Calculated properties

When a step running parallel to [011] on Al-terminated (100) terraces of cubic nickel monoaluminide (space group Pm-3m, No. 221) (most stable PBEsol step-edge termination at mid-range chemical potentials (least coordinated atom: Al, CN 6), stoichiometric, without reconstruction, 1 layer high, derived from the (2 -1 1) vicinal face with 4.0 Å terraces, atom considered: Al with CN 6 at cutoff radius 2.98 Å) is calculated with GGA-PBEsol, the atomic shift from the bulk-truncated position perpendicular to the vicinal plane (positive toward the vacuum) is -0.13 Å and the mean signed deviation of bond lengths from their bulk values is -1.8 %. We ran GGA-PBEsol on the close-packed A-step edge (square microfacet) on the (111) face of cubic copper (space group Fm-3m, No. 225) (10-fold coordinated Cu atom (neighbors within 3.03 Å) on the stepped (112) surface with 5.8 Å wide terraces and unreconstructed single-layer steps) and found that its atomic shift from the bulk-truncated position perpendicular to the vicinal plane (positive toward the vacuum) is 0.04 Å, its mean signed deviation of bond lengths from their bulk values is -0.1 % and its occupied d-band center relative to the Fermi level is -2.67 eV.